1. CsLaSTe (R3m): r2SCAN meta-GGA formation energy -1.96 eV/atom
2. Au4Cu3In (I4/mmm): r2SCAN meta-GGA formation energy -0.08 eV/atom
3. BaSrZnLaTe4 (P2/m): MS0 (remark: doubtful: it includes the strain energy of another functional's geometry) formation energy -1.31 eV/atom
4. ordered Mg0.2Cd0.2Zn0.6Se (Imm2): PET-MAD-S 1.6 (machine-learned potential) formation energy -0.96 eV/atom
5. In5AlP3Sb3 (P3m1): r2SCAN meta-GGA formation energy -0.26 eV/atom
6. ZrRuCoGe (F-43m): r2SCAN-L formation energy -0.44 eV/atom
7. RhPt5Al4 (P4/mmm): RPA@r2SCAN formation energy -0.78 eV/atom
8. IrRhPt4Al8 (P2/m): SCAN (remark: doubtful: it includes the strain energy of another functional's geometry) formation energy -1.28 eV/atom
9. In5N2PAs2 (R3m): GGA-PBEsol formation energy 0.06 eV/atom
10. Sr3Li4Si2 (C2/m): PET-MAD-S 1.6 (machine-learned potential) (remark: doubtful: it relaxed to a cell whose proportions differ from the given one's by over 8%) formation energy -0.25 eV/atom
11. TiSnO4 (I-4m2): DFT-LDA (remark: doubtful: it includes the strain energy of another functional's geometry) formation energy -2.59 eV/atom
12. CaYSe2 (P63/mmc): HSE06 hybrid DFT (remark: doubtful: it includes the strain energy of another functional's geometry) formation energy -2.02 eV/atom
13. AgCuZnGeTe4 (I-4): HSE06 hybrid DFT (remark: doubtful: it includes the strain energy of another functional's geometry) formation energy -0.27 eV/atom
14. LuTiNO2 (Imma): GGA-PBEsol formation energy -2.67 eV/atom
15. Li2CuCl3 (I4/mmm): r2SCAN meta-GGA formation energy -1.52 eV/atom
16. CoAl (R-3m): MS2 (remark: doubtful: it includes the strain energy of another functional's geometry) formation energy -0.23 eV/atom; vs expt.: CoAl (B2, Pm-3m): formation enthalpy = -108.4 kJ/mol, or -0.5616 eV/atom
17. Au3Sb (Pm-3m): r2SCAN meta-GGA formation energy 0.11 eV/atom
18. C5H9Cl4Hg2NO2 (P1): r2SCAN+rVV10 (remark: doubtful: it includes the strain energy of another functional's geometry) formation energy -0.52 eV/atom
19. CsTlCu2F4 (I222): GGA-PBEsol formation energy -1.59 eV/atom
20. MgCd2ZnSe4 (P-42m): HSE06 hybrid DFT formation energy -0.94 eV/atom
21. RhPt3 (P4/nmm): r2SCAN meta-GGA (remark: doubtful: it includes the strain energy of another functional's geometry) formation energy 0.00 eV/atom
22. Sn4SO7 (R3): BEEF-vdW (remark: doubtful: it includes the strain energy of another functional's geometry) formation energy -1.26 eV/atom
23. LaIrRhPt3 (Imma): HSE06 hybrid DFT formation energy -0.70 eV/atom
24. Cs2NbCl4I2 (I4/mmm): r2SCAN meta-GGA formation energy -1.72 eV/atom